DFT results

HSE06+D3(BJ) gives the point defect Sb_Te in Ti3S5Te (P3m1) (1 out of 4) a density of states within about 0.4 eV of the Fermi level of 0.222 states/eV per atom.

PBEsol gives the point defect Vac_Sc^{0} (next to 6 Ga and 1 Ge) in Sc4Ga3Ge (Pmm2) (32-atom supercell) a density of states within about 0.4 eV of the Fermi level of 0.748 states/eV per atom.

PBEsol predicts that the point defect Vac_Al^{0} in MgPt2Al (I4/mmm) (32-atom supercell) has a density of states within about 0.4 eV of the Fermi level of 0.222 states/eV per atom.

r2SCAN predicts that a neutral Sb vacancy in HfZrSbAs (P63mc) (32-atom cell) has a density of states within about 0.4 eV of the Fermi level of 0.390 states/eV per atom.

PBEsol predicts that the point defect Na_Ca (next to 5 Ca, 8 Mg and 1 Sc) in Ca3Mg4Sc (P4/mmm) (1 out of 12) has a density of states within about 0.4 eV of the Fermi level of 0.909 states/eV per atom.

SOGGA gives LaYSc8Ni10 (I4/mmm) a density of states within about 0.4 eV of the Fermi level of 0.716 states/eV per atom.

r2SCAN gives a sheet of ZrCl a density of states within about 0.4 eV of the Fermi level of 0.445 states/eV per atom.

r²SCAN+D3(BJ)+SOC predicts that φ-AgIn2 has a density of states within about 0.4 eV of the Fermi level of 0.356 states/eV per atom.